{"compound": "amorphous InGaZnO4 of low density (5.53 g/cm³)", "system": "In atom (bonded to 4 O and 1 H; to 5 O without the defect; 1.86 Å from the defect) at interstitial H (charge -1; as H on metal; nearest metals Zn at 1.7 Å, In at 1.9 Å, Zn at 3.0 Å, Ga at 3.3 Å and Ga at 3.5 Å)", "method": "r²SCAN", "remark": "not checked against measurements; a learned potential made the glass; usually not the lowest form at this charge; without the cell's charged background, about 0.2 eV higher per unit of positive charge; with the core hole its sign may differ", "initial-state In 1s core-level shift (CLS) from the mean In binding energy in the defect-free film [eV]": 0.05, "defect-induced initial-state shift in the In 1s binding energy of the same atom [eV]": -0.01}